compound	symmetry	method	mean Bader charge (Fe) [e]	mean Bader charge (Co) [e]	mean Bader charge (Ge) [e]
orthorhombic iron cobalt germanide Fe2Co5Ge	Pbam	DFT-r2SCAN	0.35	-0.12	-0.09